Simulation summary

| compound | space group | system | theory | remark | ε_eng at peak tensile stress [%] |
|---|---|---|---|---|---|
| La2O3 | P-3m1 | A-type structure, in tension along [10-10], other stresses relaxed | RPBE | not checked against measurements | 25 |
| CeO2 | Fm-3m | fluorite-type structure, in tension along [110], other stresses relaxed | PBEsol | not checked against measurements; in r2SCAN an instability sets in before the peak | 27.5 |
| RuAl | #221 | in tension along [211], other stresses relaxed | PBEsol | not checked against measurements; in r2SCAN an instability sets in before the peak | 20 |
| Cu | #225 | in tension along [100], other stresses relaxed | RPBE | not checked against measurements; in r2SCAN an instability sets in before the peak | 35 |
| C | #194 | graphitic structure, in tension along [0001], other stresses relaxed | r2SCAN+rVV10 | not checked against measurements | 15 |
| MgO | #225 | in tension along [111], other stresses relaxed | r²SCAN | not checked against measurements; in r2SCAN an instability sets in before the peak | 42.5 |
| CoSi2 | #225 | fluorite-type structure, in tension along [210], other stresses relaxed | RPBE | not checked against measurements; in r2SCAN an instability sets in before the peak | 32.5 |
| AlN | #186 | wurtzite structure, in tension along [2-1-13], other stresses relaxed | r²SCAN | not checked against measurements | 24.2 |